Calculated properties

DFT-r2SCAN run on intermetallic Mg2Tl (P-62m, no. 189) finished: thallium 6s occupation number per atom = 1.7, occupied Tl 6s band centre relative to E_F = -7.06 eV, thallium 6p occupation number per atom = 3.6, occupied Tl 6p band centre relative to E_F = -2.43 eV
DFT-r2SCAN run on Ba2RhF8 (barium rhodium fluoride) (C2/m, no. 12) finished: barium 5p occupation number per atom = 5.9, VBM-referenced center of mass of the occupied Ba 5p partial DOS = -9.86 eV, rhodium 4d occupation number per atom = 6.6, VBM-referenced center of mass of the occupied Rh 4d partial DOS = -3.30 eV, fluorine 2p occupation number per atom = 5.7, VBM-referenced center of mass of the occupied F 2p partial DOS = -3.12 eV